{"compound": "cubic GaP", "system": "P interstitial, charge 0, spin 1/2, about Cs symmetry, nucleus: P with 1 P at 2.10 Å and 1 Ga at 2.24 Å, part of the defect and with the most spin", "method": "PBEsol on HSE06 geometries", "net spin on the atom (in its Voronoi cell) [electrons]": 0.469}
{"compound": "zinc-blende SiGe", "space_group": "F-43m", "system": "vacant Si site, an ordered alloy, charge -2, spin 1, about C3v symmetry, nucleus: Si with 4 Ge at 2.40 to 2.44 Å, 4.45 Å from the atom with the most spin, mean of 3 alike", "method": "PBEsol on HSE06 geometries", "remark": "the ground state is unsure", "net spin on the atom (in its Voronoi cell) [electrons]": 0.016}
{"compound": "c-Si", "system": "Ge substitutional paired with an interstitial Co atom, charge +1, spin 1, about C2v symmetry, nucleus: Co with 9 Si at 2.42 to 2.75 Å and 1 Ge at 2.77 Å, part of the defect and with the most spin", "method": "DD-PBE0 on HSE06 geometries", "net spin on the atom (in its Voronoi cell) [electrons]": 1.603}
{"compound": "α-quartz SiO2", "space_group": "P3_221", "system": "interstitial Au atom, charge +2, spin 1/2, about C2 symmetry, nucleus: Si with 4 O at 1.57 to 1.70 Å, 2.91 Å from the atom with the most spin, mean of 2 alike", "method": "DD-PBE0 on HSE06 geometries", "net spin on the atom (in its Voronoi cell) [electrons]": 0.000}
{"compound": "4H-SiC", "space_group": "P6_3mc", "system": "B at the C position paired with an interstitial H atom, 4H polytype, charge -1, spin 1/2, on the quasi-cubic site of C, about Cs symmetry, nucleus: Si with 1 H at 1.68 Å, 3 C at 1.87 to 1.90 Å and 1 B at 1.98 Å, 1.68 Å from the atom with the most spin", "method": "PBEsol on HSE06 geometries", "remark": "this charge is never the stable one", "net spin on the atom (in its Voronoi cell) [electrons]": 0.037}
{"compound": "monoclinic HfO2", "space_group": "P21/c", "system": "C on O's site, charge +3, spin 1/2, on the O site with 3 Hf at a mean 2.08 Å, about C1 symmetry, nucleus: Hf with 6 O at 2.06 to 2.19 Å and 1 C at 2.31 Å, 2.31 Å from the atom with the most spin", "method": "DD-PBE0 on HSE06 geometries", "net spin on the atom (in its Voronoi cell) [electrons]": 0.091}
{"compound": "beta-Si3N4", "space_group": "P6_3/m", "system": "Ge at the Si position paired with O at the N position, charge 0, spin 1/2, on the N site with 3 Si at a mean 1.73 Å, about Cs symmetry, nucleus: Si with 4 N at 1.71 to 1.76 Å, 2.78 Å from the atom with the most spin, mean of 2 alike", "method": "r2SCAN on HSE06 geometries", "remark": "this charge is never the stable one", "net spin on the atom (in its Voronoi cell) [electrons]": 0.002}
{"compound": "sapphire (Al2O3)", "system": "C at the Al position paired with a vacant O site, charge 0, spin 1/2, about C1 symmetry, nucleus: Al with 5 O at 1.85 to 2.00 Å and 1 C at 2.23 Å, 2.23 Å from the atom with the most spin", "method": "PBEsol on HSE06 geometries", "remark": "this charge is never the stable one", "net spin on the atom (in its Voronoi cell) [electrons]": 0.044}
{"compound": "HfZrO4", "space_group": "Pc", "system": "Cu at the Hf position, polar orthorhombic phase, Hf and Zr in alternate (001) planes, charge +2, spin 3/2, about C1 symmetry, nucleus: Hf with 7 O at 2.04 to 2.21 Å, 3.64 Å from the atom with the most spin", "method": "PBEsol on HSE06 geometries", "remark": "a lower, rearranged state exists", "net spin on the atom (in its Voronoi cell) [electrons]": -0.013}